Compound & Symmetry & System & Functional & Remark & Result \\
\hline
MoB3 & R-3m & - & PBEsol & - & density of states within about 0.4 eV of the Fermi energy 0.115 states/eV per atom \\
Ag4TeSe5 & I4/m & - & BEEF-vdW & doubtful: it includes the strain energy of another functional's geometry & heat of formation -0.01 eV/atom \\
Ti2Co2Cu & P4/mbm & - & LDA & doubtful: it includes the strain energy of another functional's geometry & heat of formation -0.28 eV/atom \\
LaPdPb & P-62m & (10-10) face, 13.4 Å thin film & PBEsol & - & WF 2.97 eV \\
Zr4As3N & Pm-3m & - & PBEsol & - & atomic volume 18.0 A^3/atom \\
alpha-Al2O3 & R-3c & Pt substituting for Al, 1 in 16 & LDA+U & - & net magnetic moment of the simulation cell (spin only) 1 μ_B; maximum site-projected spin moment 0.562 μ_B \\
Hf12IrPt3 & Fm-3 & - & r2SCAN & - & heat of formation -0.55 eV/atom \\
Sr2LuBiO6 & C2/m & neutral Lu-on-Sr antisite, 30-atom cell & PBEsol & doubtful: the moment doesn't fit the electron count, so bands are partly filled on this k-mesh & net magnetic moment of the simulation cell (spin only) 0.526 μ_B; maximum site-projected spin moment 0.073 μ_B \\
PdTl2 & I4/mcm & (101) face, 8.7 Å thin film & r2SCAN & - & surface energy γ 0.53 J/m2 \\
NaCNS & Pnma & S-site P (PS), substituted fraction x = 1/8 & LDA & doubtful: it includes the strain energy of another functional's geometry & energy of substitution 2.55 eV \\
BeAg2SnS4 & I-42m & (100) face, 7.9 Å thin film & r2SCAN+SOC & doubtful: it includes the strain energy of another functional's geometry & surface energy γ 0.79 J/m2 \\
PtPdAgAl & P4mm & Al-site Ge (GeAl), substituted fraction x = 1/8 & MS-PBEl & - & density of states within about 0.4 eV of the Fermi energy 0.269 states/eV per atom \\
hcp Co & P63/mmc & - & PBEsol+DMFT & - & largest long-lived d-shell local moment in the paramagnetic state 0.672 μ_B; largest instantaneous d-electron local moment 1.596 μ_B \\
MgTi2O4 & I41/amd & Mg-site Cu (CuMg), substituted fraction x = 1/4 & r2SCAN+rVV10 & doubtful: the cells may differ in a second way, such as a distortion that only some of them made, so their differences needn't come from the stated change & density of states within about 0.4 eV of the Fermi energy 0.413 states/eV per atom \\
TiTa2VSi8 & C2 & neutral H interstitial, 36-atom cell & LDA & - & density of states within about 0.4 eV of the Fermi energy 0.441 states/eV per atom \\
Cd4As5P3 & P1 & - & HSE06 & - & heat of formation -0.15 eV/atom \\